Calculated properties

Formula	Case	Method	Remark	Ga 2p ΔBE spread (1σ over the 18 selected sites that are Ga) [eV]
amorphous InGaZnO4	metal with a share of the trapped electrons at interstitial H (charge -1; with two electrons trapped on metals)	HSE06 ΔSCF on r2SCAN geometries	not checked against measurements; a learned potential made the glass; some sites may ionize in a larger cell; some sites include a lasting rearrangement of the glass; most sites are probably less stable than at charge +1	0.26